First-principles data

With r2SCAN, we obtain for Ca14Ti13H2O39 (Pm) a bulk modulus of 141 GPa.

Calculations on Al2GeS4 (P-3m1) with r²SCAN+D4 yield a density of 2.85 g/cm³ and an energy above competing phases of 108 meV/atom.

With PBEsol, we obtain for the (010) surface of Ti6IrSnO (Pmn21) a surface energy of 1.95 J/m².

With band alignment in G0W0 (on r²SCAN's bands), we obtain for the (001) surface of Ag2Al2TeSe3 (C2) (remark: from the mean of two faces 0.3 eV apart) an ionisation energy by G0W0 of 6.67 eV and an electron affinity by G0W0 at the most stable face of 4.18 eV.

Calculations on Al3BC3 (R3c) with HSE06 with spin-orbit coupling yield a calculated band gap of 1.86 eV.

Calculations on LaScSe3 (121) (Pnma) with r²SCAN+rVV10 yield a surface energy of 0.78 J/m².

With r²SCAN+rVV10, we obtain for K8FeSb7S16 (C2) a density of 3.18 g/cm³, an energy above competing phases of 27 meV/atom and a cohesive energy of 3.40 eV/atom.

With HSE06, we obtain for Be3GePN5 (C2) a calculated least direct gap of 4.83 eV and a calculated band gap with spin-orbit coupling of 4.68 eV.

Calculations on a neutral vacant Ti site in Bi2TiO5 (Cmc2_1) with r2SCAN yield a change of the net moment by a vacancy of 2 μB.

With HSE06, we obtain for HfGe2O6 (C2/c) a volume of 14.1 Å³ per atom.

Calculations on CoOs2Au2Al4 (I4/mmm) with r2SCAN yield a density of 12.38 g/cm³, an energy above competing phases of 1 meV/atom, a cohesive energy of 5.12 eV/atom and a states at Fermi level of 0.28 per eV per atom.

Calculations on Ba24Rh(BO3)8P7 (P-3m1) with r2SCAN yield a density of 4.75 g/cm³, an energy above competing phases of 15 meV/atom and a cohesive energy of 5.51 eV/atom.

Calculations on LuTa4Re3Os2 (R-3m) with r2SCAN yield a volume of 16.5 Å³ per atom.

With r2SCAN, we obtain for PaCo2Zn (P6_3/mmc) a formation energy of -0.16 eV per atom.

With HSE06, we obtain for Y2Bi12GeRuO24 (R-3) a calculated band gap with spin-orbit coupling of 1.88 eV.

With r²SCAN+U, we obtain for Ni17Rh2O20 (P1) a density of 6.86 g/cm³ and an energy above competing phases of 40 meV/atom.

Calculations on ThMnAs2 (P-3m1) with r2SCAN yield a volume of 24.1 Å³ per atom.

Calculations on LaMoO3 (Pnma) with r²SCAN+U yield a largest atomic moment of 1.67 μB, a magnetisation of 0.00 T and a lead of parallel spins over the best other order of -89 meV per magnetic atom.

With r²SCAN+U, we obtain for Ni2ThO4 (P4/nmm) a bulk modulus of 172 GPa.

Calculations on SnMo2O8 (P-31c) with r²SCAN+rVV10 yield a density of 4.48 g/cm³, an energy above competing phases of 56 meV/atom and a cohesive energy of 5.48 eV/atom.

Calculations on ordered Cs0.5Li0.5Sn (P-1) with r²SCAN+rVV10 yield a volume of 35.6 Å³ per atom.

Calculations on LaScO3 (10-10) (P6_3/mmc) with r2SCAN yield a surface energy of 0.77 J/m².

With r2SCAN, we obtain for Nb5Ge4 (101) (Pnma) (remark: on (101), next to Nb) a barrier to splitting adsorbed CH4 in r2SCAN of 0.55 eV, a barrier to splitting gaseous CH4 in r2SCAN of 0.34 eV, an energy of CH4's fragments side by side in r2SCAN of -0.20 eV and a transition-state energy for splitting CH4 in r2SCAN of 0.34 eV.

With r2SCAN, we obtain for Zr21S8 (I4/m) a calculated band gap of 0.00 eV.

With r²SCAN+rVV10, we obtain for Hg2CdTeSe2 (Cmc2_1) a formation energy of -0.34 eV per atom.

Calculations on LuYO2(O2) (P21/m) with r²SCAN+rVV10 yield a density of 7.28 g/cm³, an energy above competing phases of 5 meV/atom and a cohesive energy of 6.63 eV/atom.

Calculations on Ag2CdSiTeS3 (Cm) with G₀W₀@r²SCAN, before the exciton yield a calculated band gap by G0W0, before the exciton of 1.67 eV.

Calculations on BaZrN2 (P4/nmm) with HSEsol yield a net magnetic moment of 0.00 μB per atom.

With r2SCAN, we obtain for Li4V2O7 (P2_12_12_1) a bulk modulus of 46 GPa.

With r²SCAN+U, we obtain for KBa23Co7O36(NO4) (C2) a largest atomic moment of 2.95 μB, a magnetisation of 0.05 T and a lead of parallel spins over the best other order of -2 meV per magnetic atom.

Calculations on LiGd2SiB3O10 (P2_1) with HSE06 yield a calculated least direct gap of 6.83 eV.

Calculations on the (11-23) surface of Fe4AlSi3 (R3) with r2SCAN (remark: on the Fe2AlSi side of (11−23), with the saddle 0.07 eV below the gas) yield a barrier to splitting gaseous NH3 in r2SCAN of 0.00 eV.